Calculated properties

Task: estimate the PBEsol on r2SCAN geometries result for the Na$_{\mathrm{Al}}$ defect in Ta$_{2}$AlC (space group P6$_{3}$/mmc, #194) (remark: not checked against measurements).
Answer: heat of solution of sodium (references: bulk Na and bulk Al) 2.84 eV

Q: What does r2SCAN molecular dynamics give for one impact of a neutral 50 eV Ar atom on unsupported monolayer graphene (θ$_{i}$ = 55° from the normal, impact parameters b$_{1}$ = 1.92 Å and b$_{2}$ = 1.27 Å (both top-layer C), T$_{s}$ = 0 K, depth = 0 at the topmost host atom, negative above) (remark: one trajectory, not a mean)?
A: The distance of the incident particle from the nearest target atom 26.5 fs into the simulation is 1.75 Å, the distance of the incident particle from the nearest target atom 27.4 fs into the simulation is 1.69 Å, the distance of the incident particle from the nearest target atom 36.5 fs into the simulation is 1.85 Å, the distance of the incident particle from the nearest target atom 54.1 fs into the simulation is 2.16 Å, the distance of the incident particle from the nearest target atom 72.1 fs into the simulation is 3.08 Å and the distance of the incident particle from the nearest target atom 84.1 fs into the simulation is 3.68 Å.